Crystal; Symmetry; Case; Method; Remark; Formation energy E_f [eV]
BaPbHgO₂Br₂; Cm; neutral bromine on the lead site (BrPb), 28 atoms per supercell, pure elements as reference; HSE06; -; 4.34
Ag₄CuIn; P4/mmm; neutral copper vacancy defect (VCu), 24 atoms per supercell, pure elements as reference; LDA; doubtful: it includes the strain energy of another functional's geometry; 0.71
Pb2CdSSe2; Imm2; neutral Se-on-S antisite, 30-atom cell, from the pure elements; LDA; doubtful: it includes the strain energy of another functional's geometry; 0.07
MgHg3Se2Te2; Cmm2; neutral Te-on-Se antisite, 32-atom cell, from the pure elements; r²SCAN+D4; -; 0.29
Ni₅Ga₂Si; I4/mmm; neutral silicon vacancy defect (VSi), 32 atoms per supercell, pure elements as reference; r²SCAN+rVV10; -; 3.40
Mo₂SSe₂Te; P3m1; neutral molybdenum vacancy defect (VMo) (next to 3 S and 3 Se), 24 atoms per supercell, pure elements as reference; SevenNet-0 (machine-learned potential); doubtful: it includes the strain energy of another functional's geometry; 4.19
InGaAlN3; P3m1; neutral Al vacancy, 24-atom cell, from the pure elements; TPSS; doubtful: it includes the strain energy of another functional's geometry; 8.42
Sr2Ca2Zn3; R-3m; neutral Ca interstitial, 28-atom cell, from the pure elements; r2SCAN; -; 0.66
Nb₃Mo₃Al₂C₄; P3m1; neutral carbon vacancy defect (VC) (site 4 of 4), 48 atoms per supercell, pure elements as reference; HSE06; doubtful: it includes the strain energy of another functional's geometry; -0.05
PdNi₂Sn₄; R-3m; neutral tin self-interstitial (Snᵢ), 28 atoms per supercell, pure elements as reference; PBEsol; doubtful; 1.34
Cd₂SnGeAs₄; I-4; neutral cadmium vacancy defect (VCd) (site 2 of 2), 32 atoms per supercell, pure elements as reference; HSE06; doubtful: it includes the strain energy of another functional's geometry; 2.85
CsAg₃F₆; P1; neutral silver self-interstitial (Agᵢ), 30 atoms per supercell, pure elements as reference; N12; doubtful: it includes the strain energy of another functional's geometry; 0.22